ordered Sn0.625Ge0.125Si0.25 (I-42m) by r2SCAN → energy of mixing from Ge3Si and Sn3Si in the P-4m2 structure 8.312 meV/atom